Compound	Symmetry	System	experiment	Functional	Remark	Result
Pd4SeS7	R3	-	-	MACE-MPA-0 (machine-learned potential)	-	Debye temperature (elastic) 219.3 K
Ag4In	No. 87	substitutional Li impurity at the Ag site, 25% Li	-	DFT (PBEsol)	-	density of states N(E) averaged over approximately EF ± 0.4 eV 0.270 states/eV per atom
LaRhCuZn	No. 160	-	-	HSE06 hybrid DFT	-	density of states N(E) averaged over approximately EF ± 0.2 eV 0.392 states/eV per atom; average Fermi velocity 5.240 10⁵ m/s
delta-Al3Ni2	P-3m1	Co substituting for Ni, 1 in 18	-	r2SCAN meta-GGA	-	density of states N(E) averaged over approximately EF ± 0.4 eV 0.279 states/eV per atom
InAl4As3Sb2	Cm	neutral In-on-As antisite (site 2 of 3), 30-atom cell	-	DFT-LDA	doubtful	calculated largest eigenvalue gap in the neighborhood of the Fermi level 0.524 eV
CrIn2Se4	No. 74	-	-	HSE06 hybrid DFT	-	magnetic moment 0.5 μB per atom
NbMoSe4	-	neutral Se vacancy (next to 2 Mo and 1 Nb) in a sheet, 36-atom cell, from the pure elements	-	optB88-vdW	doubtful: it includes the strain energy of another functional's geometry	formation energy E_f 2.5 eV
W2Ir3Zn	No. 123	substitutional Ga impurity at the Zn site, 1 in 4	-	r2SCAN meta-GGA	-	lattice parameter a 2.799 Å; lattice parameter c 11.09 Å; average bond length at the dopant site (12 nearest neighbors) 2.704 Å; volume change per atom 0.073 %
Ba3Sr3Ca	No. 176	substitutional Na impurity at the Ca site, 16.7% Na	-	r2SCAN+rVV10+SOC	-	density of states N(E) averaged over approximately EF ± 0.4 eV 1.448 states/eV per atom
SnSi3	Pm	neutral Sn vacancy (site 1 of 3), 24-atom cell	-	SCAN	-	density of states N(E) averaged over approximately EF ± 0.4 eV 0.157 states/eV per atom
YSc2InC	P4/mmm	-	-	HSE06 hybrid DFT	-	calculated band gap Eg 0.0 eV
TaPd6Zn	No. 123	-	-	SOGGA	-	atomic volume 14 Å³/atom
Y3Pt12Ga	No. 123	neutral H interstitial, 32-atom cell	-	r2SCAN meta-GGA	-	largest displacement of a host atom 0.121 Å
Mg3HgSe4	P-43m	-	-	mBEEF	-	hole effective mass (harmonic mean over directions) 0.464 m_e
ordered In0.8Ga0.2P0.8As0.2 (100) surface	No. 44	4.1 Å film	-	r2SCAN+D3(BJ)	-	ionisation energy 5.3 eV
ilmenite-type ZnTiO3	R-3	Ir substituting for Zn, 1 in 14	undoped ZnTiO3 (R-3): band gap 3.1 eV	r2SCAN meta-GGA	-	calculated largest eigenvalue gap in the neighborhood of the Fermi level 1.793 eV; calculated E_LUMO − E_HOMO 0.000 eV